[r2SCAN+rVV10] Hg(NO3)I (Pnma), (013) surface, ending in half a plane of I over half a plane of O, half a plane of O, half a plane of N, half a plane of O, half a plane of Hg, half a plane of Hg, half a plane of O, half a plane of N, half a plane of O, half a plane of O, half a plane of I and I, from the bulk band edges: VBM depth below vacuum = 7.23 eV